| crystal | system | theory | remark | result |
|---|---|---|---|---|
| initially unpassivated aluminum (111) surface with hydrogen adsorbed to an areal density of 21.8 atoms/nm² | reaction 1/2 H2(g) → H(surface), 0.83 nm² cell | r²SCAN+rVV10 | this method missed its lab check; a rebuilt layer, which a real surface needn't reach | mean reaction energy between zero coverage and this coverage 0.05 eV; interval-averaged reaction energy (coverage from 14.5/nm² to the current coverage) 0.01 eV |
| rearranged form of amorphous SiO2 with F, after replacing 2.8 O per nm² by 2 F each | reaction O(surface) + 2 HF(g) → 2 F(surface) + H2O(g), 1.45 nm² cell | HSE06//r²SCAN+rVV10 | not checked against measurements; one patch of a glass that a learned potential made | mean reaction energy between zero coverage and this coverage -0.94 eV; interval-averaged reaction energy (coverage from 2.1/nm² to the current coverage) -0.66 eV |
| rearranged form of bare β-Si3N4(0001), after replacing 2 N by 3 O at 4.0 places per nm² | reaction 2 N(surface) + 3/2 O2(g) → 3 O(surface) + N2(g), 1.50 nm² cell | r²SCAN+rVV10 | not checked against measurements; a rebuilt layer, which a real surface needn't reach; its edge-sharing tetrahedra may be unusually reactive | mean reaction energy between zero coverage and this coverage -11.10 eV |
| hydroxylated α-Al2O3(0001) (15.3 nm⁻² bridging OH) with 2.9 nm⁻² adsorbed HF | reaction HF(g) → HF(surface, split or whole), 1.37 nm² cell | rev-vdW-DF2//r²SCAN+rVV10 | not checked against measurements; a rebuilt layer, which a real surface needn't reach | mean reaction energy between zero coverage and this coverage -1.28 eV; interval-averaged reaction energy (coverage from 1.5/nm² to the current coverage) -1.26 eV |
| Si0.5Ge0.5(100)-(2×1), with one H on each dimer atom, after replacing 4.9 H per nm² by Br | reaction H(surface) + 1/2 Br2(g) → Br(surface) + 1/2 H2(g), 1.23 nm² cell | RPBE//r²SCAN+rVV10 | r2SCAN+rVV10 missed its lab check on metals; one random arrangement of the alloy | mean reaction energy between zero coverage and this coverage -1.10 eV |
| initially bare Cu(100), after adsorbing 7.9 N per nm² | reaction 1/2 N2(g) → N(surface), 1.01 nm² cell | rev-vdW-DF2//r²SCAN+rVV10 | r2SCAN+rVV10 missed its lab check | mean reaction energy between zero coverage and this coverage 0.36 eV; interval-averaged reaction energy (coverage from 3.9/nm² to the current coverage) 0.38 eV |
| rearranged form of amorphous InGaZnO4 with OH, after replacing 5.2 OH per nm² by Cl | reaction OH(surface) + HCl(g) → Cl(surface) + H2O(g), 1.16 nm² cell | RPBE//r²SCAN+rVV10 | not checked against measurements; a rebuilt layer, which a real surface needn't reach; one patch of a glass that a learned potential made | mean reaction energy between zero coverage and this coverage -0.45 eV; interval-averaged reaction energy (coverage from 3.4/nm² to the current coverage) -0.07 eV |
| initially unpassivated iridium (111) surface with bromine adsorbed to an areal density of 15.7 atoms/nm² | reaction HBr(g) → Br(surface) + 1/2 H2(g), 0.76 nm² cell | rev-vdW-DF2//r²SCAN+rVV10 | r2SCAN+rVV10 missed its lab check; a rebuilt layer, which a real surface needn't reach | mean reaction energy between zero coverage and this coverage -0.47 eV |
| initially clean anatase TiO2(101) after adsorption of 1.7 HCl/nm² | reaction HCl(g) → HCl(surface, split or whole), 1.16 nm² cell | HSE06//r²SCAN+rVV10 | not checked against measurements | mean reaction energy between zero coverage and this coverage -0.93 eV; interval-averaged reaction energy (coverage from 0.9/nm² to the current coverage) -1.07 eV |
| fluorinated (110) surface of rutile SnO2, with initial terminal and bridging F coverages of 4.7 and 4.7 nm⁻², respectively, after substituting 2 F for each of 4.7 O per nm² | reaction O(surface) + F2(g) → 2 F(surface) + 1/2 O2(g), 1.29 nm² cell | r²SCAN+rVV10 | not checked against measurements; a rebuilt layer, which a real surface needn't reach; sensitive to the slab's thickness | mean reaction energy between zero coverage and this coverage -3.47 eV |
| rearranged form of hydroxylated hexagonal La2O3(0001), with OH, after replacing 2.5 OH per nm² by Br | reaction OH(surface) + 1/2 Br2(g) → Br(surface) + 1/2 O2(g) + 1/2 H2(g), 1.20 nm² cell | HSE06//r²SCAN+rVV10 | not checked against measurements; a rebuilt layer, which a real surface needn't reach | mean reaction energy between zero coverage and this coverage 0.87 eV |
| Si(110):H, one H on each top Si atom, after substituting Cl for 4.8 H per nm² | reaction H(surface) + HCl(g) → Cl(surface) + H2(g), 1.25 nm² cell | HSE06//r²SCAN+rVV10 | r2SCAN+rVV10 missed its lab check on metals | mean reaction energy between zero coverage and this coverage -0.57 eV; interval-averaged reaction energy (coverage from 2.4/nm² to the current coverage) -0.53 eV |
| initially bare Ge(100), with buckled dimers (p(2×2)), after adsorbing 6.3 O per nm² | reaction 1/2 O2(g) → O(surface), 1.28 nm² cell | HSE06//r²SCAN+rVV10 | r2SCAN+rVV10 missed its lab check on metals; a rebuilt layer, which a real surface needn't reach | mean reaction energy between zero coverage and this coverage -2.60 eV; interval-averaged reaction energy (coverage from 3.1/nm² to the current coverage) -2.75 eV |
| TiN(111), with a full layer of O in the places of the next N, after adsorbing 19.4 F per nm² | reaction HF(g) → F(surface) + 1/2 H2(g), 0.93 nm² cell | rev-vdW-DF2//r²SCAN+rVV10 | not checked against measurements; a rebuilt layer, which a real surface needn't reach | mean reaction energy between zero coverage and this coverage -0.60 eV |
| initially bare Ru(0001), after adsorbing 7.9 N per nm² | reaction N(g) → N(surface), 0.76 nm² cell | rev-vdW-DF2//r²SCAN+rVV10 | r2SCAN+rVV10 missed its lab check | mean reaction energy between zero coverage and this coverage -5.84 eV |
| monolayer MoS2, after replacing 0.7 S per nm² by O | reaction S(surface) + H2O(g) → O(surface) + H2S(g), 1.40 nm² cell | HSE06//r²SCAN+rVV10 | not checked against measurements | mean reaction energy between zero coverage and this coverage 1.39 eV |
| InP(110) + 12.2 F/nm² (adsorbed on the bare surface) | reaction F(g) → F(surface), 1.47 nm² cell | HSE06//r²SCAN+rVV10 | r2SCAN+rVV10 missed its lab check on metals; a rebuilt layer, which a real surface needn't reach | mean reaction energy between zero coverage and this coverage -4.12 eV |
| NiAl(110) + 17.3 Br/nm² (adsorbed on the bare surface) | reaction Br(g) → Br(surface), 0.92 nm² cell | RPBE//r²SCAN+rVV10 | r2SCAN+rVV10 missed its lab check; a rebuilt layer, which a real surface needn't reach | mean reaction energy between zero coverage and this coverage -1.94 eV |
| rearranged surface-fluorinated wz-ZnO(10-10) slab bearing F, with a further 2 F substituted for each of 4.5 O atoms per nm² | reaction O(surface) + F2(g) → 2 F(surface) + 1/2 O2(g), 1.34 nm² cell | HSE06//r²SCAN+rVV10 | not checked against measurements; a rebuilt layer, which a real surface needn't reach | mean reaction energy between zero coverage and this coverage -4.32 eV |
| RuAl(110) + 1.0 N/nm² (adsorbed on the bare surface) | reaction 1/2 N2(g) → N(surface), 1.00 nm² cell | rev-vdW-DF2//r²SCAN+rVV10 | r2SCAN+rVV10 missed its lab check; r2SCAN+rVV10's magnetism here may be an artefact | mean reaction energy between zero coverage and this coverage -0.86 eV |
| AlN(10-10), starting from the clean surface, with 1.1 N per nm² each exchanged for 3 Cl | reaction N(surface) + 3 HCl(g) → 3 Cl(surface) + NH3(g), 0.93 nm² cell | rev-vdW-DF2//r²SCAN+rVV10 | not checked against measurements | mean reaction energy between zero coverage and this coverage -4.99 eV |
| hydroxylated bixbyite In2O3(111), with 3.4 bridging OH per nm², after replacing 3.4 OH per nm² by Cl | reaction OH(surface) + 1/2 Cl2(g) → Cl(surface) + 1/2 O2(g) + 1/2 H2(g), 1.78 nm² cell | RPBE//r²SCAN+rVV10 | not checked against measurements | mean reaction energy between zero coverage and this coverage 0.88 eV |
| O-precovered Mo(110) (θ_O = 0.5 ML, 2×1, threefold hollows) after Cl adsorption to a coverage of 10.7 nm⁻² | reaction 1/2 Cl2(g) → Cl(surface), 1.12 nm² cell | rev-vdW-DF2//r²SCAN+rVV10 | r2SCAN+rVV10 missed its lab check; a rebuilt layer, which a real surface needn't reach | mean reaction energy between zero coverage and this coverage -1.55 eV; interval-averaged reaction energy (coverage from 7.2/nm² to the current coverage) -0.79 eV |
| initially unpassivated platinum (110) surface with chlorine adsorbed to an areal density of 13.8 atoms/nm² | reaction Cl(g) → Cl(surface), 0.87 nm² cell | rev-vdW-DF2//r²SCAN+rVV10 | r2SCAN+rVV10 missed its lab check; a rebuilt layer, which a real surface needn't reach; its electronic state is in doubt; r2SCAN+rVV10's magnetism here may be an artefact | mean reaction energy between zero coverage and this coverage -2.66 eV |